With HSE06 on r2SCAN geometries, we obtain for an O atom (bonded to 1 In and 2 Ga; 3.48 Å from the defect) at an O vacancy (charge +2; the missing O was bonded to 3 In and 1 Zn; nearest metals Zn at 1.7 Å, In at 2.2 Å, In at 2.3 Å, Ga at 3.1 Å and Ga at 3.3 Å) in glassy InGaZnO4 (remark: such values missed their lab check; a learned potential made the glass; includes a lasting rearrangement of the glass) a quadrupole coupling C_Q of ¹⁷O of 5.28 MHz.